crystal  symmetry  system  functional  remark  result
model native oxide of Mo: a-MoO<sub>3</sub>, 4.1 OH nm⁻²  -  reaction Mo(CO)6 → Mo(CO)5* + CO, 1.46 nm² supercell, gas pressure 10 Pa  transition-state theory on r2SCAN+rVV10  this method missed its lab check on sticking probabilities; from a constrained structure, not a true saddle; one patch of a glass that a learned potential made; with estimated vibrations  log10 of the net rate per site in s⁻¹, ignoring competing reactions (150 °C) -8.9; log10 of the net rate per site in s⁻¹, ignoring competing reactions (250 °C) -7.2; log10 of the net rate per site in s⁻¹, ignoring competing reactions (350 °C) -6.1; log10 of the net rate per site in s⁻¹, ignoring competing reactions (450 °C) -5.2
bare, unpassivated (110) NiAl  -  F atom (in CF2; bonded to C; one of 2 alike) of reacted CF3 (split into CF2 (on Ni) and F (on Al)), 1.08 nm⁻² coverage  r2SCAN ΔSCF on r2SCAN+rVV10 geometries  its lab check passed, but had no case like this; other products may be lower  core-level F 1s binding energy (from the Fermi level, calibrated to one measured line) 686.89 eV
NH<sub>2</sub>⁺ + Ti(NH<sub>2</sub>) + 2e⁻ fragmentation channel of gas-phase Ti(NH<sub>2</sub>)<sub>2</sub> under electron impact  -  -  PBE0-D3(BJ)//ωB97X-D3(BJ)  not checked against measurements  thermochemical threshold energy at 0 K 15.02 eV
B3 aluminum phosphide  -  copper interstitial (Cu<sub>i</sub>), N<sub>defect</sub> = 1e20 cm^-3, charge state +1, free-carrier scattering omitted  PBEsol (partly with r2SCAN force constants) + T-matrix and Boltzmann transport  the same calculation in r2SCAN missed its lab check on dopants that give free carriers; the defect's scattering is probably a little low  lattice thermal conductivity at 300 K (free paths limited by boundaries to 20 nm) 9.14 W/(m K); lattice thermal conductivity at 300 K (free paths limited by boundaries to 100 nm) 16.8 W/(m K); lattice thermal conductivity at 300 K (free paths limited by boundaries to 1000 nm) 26.2 W/(m K)
reaction dmbd* → CH3C(CH2)C(CH2)CH2* + H* on Al-terminated RuAl(100)  -  dmbd: 2,3-dimethylbutadiene  harmonic transition-state theory on r2SCAN+rVV10//rev-vdW-DF2  the same calculation in rev-vdW-DF2 missed its lab check on barriers  log10 of the forward rate constant in s⁻¹ (200 °C) -0.8; log10 of the forward rate constant in s⁻¹ (300 °C) 1.5; log10 of the forward rate constant in s⁻¹ (400 °C) 3.2; log10 of the backward rate constant in s⁻¹ (300 °C, per site at unit coverages) 5.8; log10 of the reaction probability per collision from the gas (300 °C) -0.2
amorphous HfO2 with 6.7 OH per nm²  -  reaction O-H* + HfCp2Cl2 → O-Hf(C5H5)2Cl* + HCl (HfCp2Cl2 = dichlorobis(cyclopentadienyl)hafnium) at a full inhibitor layer of butanethiol (bound by BuSH + OH* → C4H9S* + H2O; 3.3 per nm²), 1.19 nm² cell, gas at 10 Pa  transition-state theory on optB88-vdW//r2SCAN+rVV10  not checked against measurements; a surface atom is drawn up, over an unknown barrier; from a constrained structure, not a true saddle; one patch of a glass that a learned potential made; the products lie above the transition state; the top may be a constrained point on the way into the layer; with estimated vibrations  log10 of the net rate per site in s⁻¹, ignoring competing reactions (150 °C) -11.1; log10 of the net rate per site in s⁻¹, ignoring competing reactions (250 °C) -9.5; log10 of the net rate per site in s⁻¹, ignoring competing reactions (350 °C) -8.3
Ir (iridium)  Fm-3m, #225  substitutional W (Ir site) at the 1/2⟨110⟩ dislocation of 60° character, b = 1/2⟨110⟩, line direction ⟨110⟩, slip plane (111), defect spacing of 8.1 Å along the line  RPBE on PBEsol geometries  the same calculation in r2SCAN missed its lab check in other metals  binding energy to the dislocation (positive if they attract) 0.30 eV
HfSiO4  I41/amd  Mn on Hf's site, in its lowest form at each charge  HSE06  the supercell may bias an open shell's anisotropy; not checked against measurements  lowest principal value of the elastic dipole (positive if it expands the crystal) (charge 0) -11.6 eV; middle principal value of the elastic dipole (positive if it expands the crystal) (charge 0) -11.2 eV; highest principal value of the elastic dipole (positive if it expands the crystal) (charge 0) 0.7 eV
an extra Mo atom in borosilicate glass with four B to 15 Si  -  mean over cells' lowest sites  HSE06 on r2SCAN geometries  not checked against measurements; the glass is a bond-switching model  transition level above valence band (+3/+2) 0.58 eV; transition level above valence band (+2/+1) 2.82 eV; transition level above valence band (+1/0) 4.83 eV
Si(100)-(2×1), with one OH and one H on each dimer, and every OH on the same side of the row  -  C atom (in C5H9N2, which has no bond to the surface; bonded to H and 2 N) of reacted 1,3-dimethylimidazol-2-ylidene (turned into C5H9N2 (with H from the slab, with no bond to the surface)), coverage 0.85 per nm²  PBEsol ΔSCF on r2SCAN+rVV10 geometries  not checked against measurements; other products may be lower; less sure, as electrons probably drifted into a level that the hole pulls down  core-level C 1s binding-energy shift (relative to C bonded to 2 N in gaseous IMe) 1.68 eV
unsupported 6-cation-layer slab model of the rutile (P42/mnm) GeO<sub>2</sub> (101) surface  -  double-sided adsorption, 2 H<sub>2</sub>O per side per (2×1) cell of 46 Å²  LDA on r2SCAN+rVV10 geometries  not checked against measurements  energy relative to the bulk rutile (P42/mnm) phase and free H2O at 0 K 88.9 meV per cation
O-covered Mo(110) (0.50 ML, threefold sites, 2×1)  -  C atom (in CH3O; bonded to 3 H and O) of the adsorbed product of the step MeOH → OMe* + H* (MeOH dissociates at a bond to H), 0.89 nm⁻² coverage  r2SCAN ΔSCF on r2SCAN+rVV10 geometries  the product may have lower forms  core-level C 1s binding energy (from the Fermi level, calibrated to one measured line) 285.97 eV
clean C54-TiSi<sub>2</sub>(001)  -  C atom (bonded to 3 H and C) of intact adsorbed EtOH, 0.64 nm⁻² coverage  RPBE ΔSCF on r2SCAN+rVV10 geometries  not checked against measurements; the thin slab distorts; the surface is metastable, as it has a lower form; the hole is probably overscreened in this small cell  core-level C 1s binding-energy shift (relative to C bonded to 3 H and C in gaseous EtOH, after adding the adsorbate-free surface's work function) -0.96 eV
F at an interstitial site in amorphous In-Ga-Zn oxide (In:Ga:Zn = 2:1:3 at. ratio)  -  fluoride-type F with three Zn nearest neighbors (1.97, 2.05, 2.45 Å), defect in the -1 state  r²SCAN  a learned potential made the glass  highest harmonic wavenumber of the defect's atoms, with the host held 400 cm-1; Bader charge of that F -0.80 e
InGaZnO<sub>4</sub> in the amorphous phase  -  Zn atom (bonded to 4 O; 2.98 Å from the defect) at interstitial H (charge +1; as a hydroxyl; nearest metals Ga at 2.4 Å, Zn at 2.5 Å, Zn at 2.7 Å, Zn at 2.8 Å and Ga at 3.0 Å)  r²SCAN  not checked against measurements; a learned potential made the glass; without the cell's charged background, about 0.2 eV higher per unit of positive charge; with the core hole its sign may differ  initial-state Zn 1s binding-energy shift (relative to its element's mean in the defect-free film) 0.15 eV; initial-state Zn 1s binding-energy shift (relative to the same atom without the defect) 0.04 eV
reaction Mo((CH3)3CN)* → Mo(CH3C(CH2)(CH3)N)* + H* on Si-terminated tetragonal MoSi2(112)  -  -  harmonic transition-state theory on rev-vdW-DF2  this method missed its lab check on barriers; the barrier may be too low, as DFT didn't follow the whole path  log10 of the forward rate constant in s⁻¹ (200 °C) 2.8; log10 of the forward rate constant in s⁻¹ (300 °C) 4.5; log10 of the forward rate constant in s⁻¹ (400 °C) 5.7; log10 of the backward rate constant in s⁻¹ (300 °C, per site at unit coverages) 3.5